DFT results

formula & symmetry & functional & bulk modulus [GPa] \\
\hline
Cd₄HgO₅ & C2/m & DFT-r2SCAN & 145 \\
YCu2Al2 & I4/mmm & DFT-r2SCAN & 103 \\
Ca₃CoN₃ & Cmcm & DFT-r2SCAN & 93 \\
CuAu4Zn5 & P4/mmm & DFT-r2SCAN & 135 \\